bare amorphous Al2O3, HfCl4 adsorbed on a full inhibitor layer of aniline (bound by aniline → C6H6N* + H*; 2.7 per nm²), 1.11 nm² cell; r2SCAN+rVV10 (remark: one patch of a glass that a learned potential made); d(Cl_mol···H_inh), shortest: 2.27 angstrom; d(Hf_mol···N_inh), shortest: 2.30 angstrom; height of the precursor Hf atom above the topmost heavy atom of the undisturbed layer: -0.9 angstrom; Q_Bader(adsorbate): -0.12 e
clean Pt(111), MoO2Cl2 adsorbed on a full inhibitor layer of butylphosphonic acid (bound by BuPO3H2 → PC4H10O3* + ½ H2; 4.8 per nm²), less one molecule per cell,, 1.67 nm² periodic slab model; r2SCAN+rVV10 (remark: the reference layer relaxed to a lower form); d(Cl_mol···H_inh), shortest: 2.05 angstrom; d(Mo_mol···O_inh), shortest: 2.10 angstrom; height of the precursor Mo atom above the topmost heavy atom of the undisturbed layer: -1.7 angstrom; Q_Bader(adsorbate): -0.16 e
OH-terminated amorphous SiO2 (4.1 OH nm⁻²), MoCl5 adsorbed on a full inhibitor layer of (dimethylamino)dimethyl(octyl)silane (bound by SiMe2(nOct)(NMe2) + H* → SiC10H23* + C2H7N; 2.8 per nm²), 1.45 nm² periodic slab model; r2SCAN+rVV10 (remark: one patch of a glass that a learned potential made; the slab has a lower form); d(Cl_mol···H_inh), shortest: 2.80 angstrom; height of the precursor Mo atom above the topmost heavy atom of the undisturbed layer: -4.9 angstrom; Q_Bader(adsorbate): -0.02 e
bare Mo(110), MoCl5 adsorbed on a full inhibitor layer of butyltrihydroxysilane (bound by Si(nBu)(OH)3 → SiC4H11O3* + ½ H2; 5.2 per nm²), less one molecule per cell,, 1.54 nm² cell; r2SCAN+rVV10 (remark: the adsorbed precursor is ionized, so this holds only at about one per cell; the reference layer relaxed to a lower form); d(Cl_mol···H_inh), shortest: 2.67 angstrom; Q_Bader(adsorbate): -0.85 e
bare TiN(100) surface, MoCl5 adsorbed on a full inhibitor layer of 1-octanethiol (bound by OctSH → C8H17S* + ½ H2; 5.6 per nm²), 1.78 nm² periodic slab model; r2SCAN+rVV10; d(Cl_mol···H_inh), shortest: 2.83 angstrom; height of the precursor Mo atom above the topmost heavy atom of the undisturbed layer: 2.9 angstrom; Q_Bader(adsorbate): -0.38 e